DFT results

crystal  space group  system  method  formation energy [eV]
Mo2NiRu  Pmmn  neutral Ni vacancy, Ni-rich  r²SCAN  2.59
TlCuCd2S4  Pmn21  neutral Cd vacancy, Cd-rich  r²SCAN+rVV10  2.52
Na6BiTaO8  P2, no. 3  Va(O)^×, under oxygen-rich conditions  HSE06  1.95
Zr4Zn2N  Fd-3m, no. 227  Va(N)^×, under nitrogen-rich conditions  r²SCAN  4.62